GGA-PBE run on hexagonal La2O3 [P-3m1], -3% biaxial strain in the (11-20) plane finished: elastic strain energy = 14.38 meV per atom, average in-plane stress (tensile positive) = -4.642 GPa
GGA-PBEsol run on YAlO₃ [R-3c, no. 167], +2% biaxial strain parallel to (0001) finished: elastic strain energy = 11.81 meV per atom, average in-plane stress (tensile positive) = 9.367 GPa
r²SCAN run on K2CO3 [P63/mmc], +3% uniaxial strain along [0001] finished: elastic strain energy = 0.544 meV per atom, uniaxial stress (+ tensile, − compressive) = 0.535 GPa
EAM (force field) run on FePtPdNi [P2/m], +3% uniaxial strain along [100] finished: elastic strain energy = 5.018 meV per atom, uniaxial stress (+ tensile, − compressive) = 4.314 GPa
PBE+D3(BJ) run on SnPtSe₄ [C2/m, no. 12], -1.2% biaxial strain parallel to (100) finished: elastic strain energy = 2.263 meV per atom, average in-plane stress (tensile positive) = -1.397 GPa
MACE-MPA-0 (machine-learned potential) run on In₆AlAs₇ [Cm, no. 8], +1.6% uniaxial deformation along [100] finished: elastic strain energy = 0.882 meV per atom, uniaxial stress (+ tensile, − compressive) = 0.624 GPa
MACE-MPA-0+D3(BJ) (machine-learned potential) run on Ga2TeSe [R3m], -1.5% biaxial strain in the (0001) plane finished: elastic strain energy = 3.225 meV per atom, average in-plane stress (tensile positive) = -1.298 GPa
GGA-PBE run on Pb₂ZrHfO₆ [Pmm2, no. 25], -0.8% uniaxial deformation along [001] finished: elastic strain energy = 0.422 meV per atom, uniaxial stress (+ tensile, − compressive) = -1.028 GPa
GFN1-xTB (tight binding) run on SnGe [P3m1, no. 156], +1% biaxial strain parallel to (0001) finished: elastic strain energy = 1.775 meV per atom, average in-plane stress (tensile positive) = 0.964 GPa
CHGNet 0.3.0 (machine-learned potential) run on HfTa3 [Cmmm], -1.5% uniaxial strain along [001] finished: elastic strain energy = 1.074 meV per atom, uniaxial stress (+ tensile, − compressive) = -1.147 GPa
GGA-PBE run on tetragonal PbTiO₃ [P4mm, no. 99], +0.8% biaxial strain parallel to (001) (remark: doubtful: it relaxed to a cell whose proportions differ from the given one's by over 8%) finished: elastic strain energy = 0.898 meV per atom, average in-plane stress (tensile positive) = 1.292 GPa
SevenNet-0 (machine-learned potential) run on Sn₂PbSi₅ [Pm, no. 6], under biaxial strain of +3.6% in the (001) plane, other dimensions fixed finished: elastic strain energy = 24.95 meV per atom, average in-plane stress (tensile positive) = 3.886 GPa
GGA-PBEsol run on Cu2GaAlO4 [P-3m1], +1% biaxial strain in the (0001) plane finished: elastic strain energy = 1.588 meV per atom, average in-plane stress (tensile positive) = 3.008 GPa
GFN1-xTB (tight binding) run on Sn₅SiGe₆ [P3m1, no. 156], +2% biaxial strain parallel to (11-20) finished: elastic strain energy = 7.223 meV per atom, average in-plane stress (tensile positive) = 2.103 GPa
PET-MAD-S 1.6 (machine-learned potential) run on PbZrO₃ [P4mm, no. 99], +2% biaxial strain parallel to (001) finished: elastic strain energy = 8.433 meV per atom, average in-plane stress (tensile positive) = 4.572 GPa
PBE+D3(BJ) run on BiSbTe₃ [R-3m, no. 166], -1.5% uniaxial deformation along [1-100] finished: elastic strain energy = 1.153 meV per atom, uniaxial stress (+ tensile, − compressive) = -0.751 GPa
SevenNet-l3i5 (machine-learned potential) run on TaRe₂S₅Se, 2D slab, -1.2% in-plane uniaxial strain perpendicular to the shortest lattice vector finished: elastic strain energy = 0.960 meV per atom, 2D uniaxial stress σ (positive in tension) = -0.828 N/m
PBE+D3(BJ) run on SnPtS4 [P2/m], +1% biaxial strain in the (100) plane finished: elastic strain energy = 2.121 meV per atom, average in-plane stress (tensile positive) = 1.700 GPa
DFT-LDA run on Cd₅S₂Se₂Te [I-4m2, no. 119], +0.75% biaxial strain parallel to (100) finished: elastic strain energy = 0.826 meV per atom, average in-plane stress (tensile positive) = 0.646 GPa
PET-OMat-S (machine-learned potential) run on Y₃Sc₂InN₆ [Cm, no. 8], -2.25% biaxial strain parallel to (010) finished: elastic strain energy = 15.74 meV per atom, average in-plane stress (tensile positive) = -8.564 GPa
PET-MAD-S 1.6 (machine-learned potential) run on IrNi₃Si₈ [R-3m, no. 166], +1.2% biaxial strain parallel to (0001) finished: elastic strain energy = 2.638 meV per atom, average in-plane stress (tensile positive) = 2.458 GPa
Stillinger-Weber (force field) run on CdZn₄SSe₄ [R3m, no. 160], +1.5% [0001] uniaxial strain, lateral dimensions fixed finished: elastic strain energy = 1.850 meV per atom, uniaxial stress (+ tensile, − compressive) = 1.733 GPa
PET-OMAD-S+D3(BJ) (machine-learned potential) run on Ge₃Si₃N₈ [Pm, no. 6], -3% uniaxial deformation along [001] finished: elastic strain energy = 6.899 meV per atom, uniaxial stress (+ tensile, − compressive) = -6.239 GPa
MACE-MPA-0+D3(BJ) (machine-learned potential) run on Hf2ZrSSe5 [P3m1], -1.6% biaxial strain in the (0001) plane finished: elastic strain energy = 5.224 meV per atom, average in-plane stress (tensile positive) = -2.271 GPa
GGA-PBEsol run on NiIn₄ [Ccce, no. 68], +2% biaxial strain parallel to (001) (remark: doubtful: the cell's symmetry or starting geometry may have kept it from a lower structure) finished: elastic strain energy = 8.462 meV per atom, average in-plane stress (tensile positive) = 2.195 GPa
SevenNet-l3i5 (machine-learned potential) run on Pb₂ZrTiO₆ [Amm2, no. 38], +2% uniaxial deformation along [100] finished: elastic strain energy = 1.853 meV per atom, uniaxial stress (+ tensile, − compressive) = 2.151 GPa
PET-MAD-S 1.6 (machine-learned potential) run on MgBeZn₂S₄ [R3m, no. 160], -1.2% uniaxial deformation along [1-100] finished: elastic strain energy = 0.822 meV per atom, uniaxial stress (+ tensile, − compressive) = -1.102 GPa
GGA-PBEsol run on In₆PAs₅ [Pm, no. 6], shear strain of +4.5% between the [001] and [100] directions finished: elastic strain energy = 4.011 meV per atom, shear stress σs = 1.037 GPa
GGA-PBE run on TiWO₅ [Pmn2₁, no. 31], +1% biaxial strain parallel to (010) finished: elastic strain energy = 3.008 meV per atom, average in-plane stress (tensile positive) = 3.539 GPa
PET-OMat-S (machine-learned potential) run on FeMg₃S₈ [R-3, no. 148], -3% biaxial strain parallel to (11-20) finished: elastic strain energy = 15.53 meV per atom, average in-plane stress (tensile positive) = -4.948 GPa
SevenNet-l3i5 (machine-learned potential) run on CaCu5-type LaCo₅, +2% biaxial strain parallel to (0001) finished: elastic strain energy = 5.566 meV per atom, average in-plane stress (tensile positive) = 2.991 GPa
GGA-PBE run on C₂Si [P3m1, no. 156], -2.4% biaxial strain parallel to (0001) finished: elastic strain energy = 20.64 meV per atom, average in-plane stress (tensile positive) = -15.90 GPa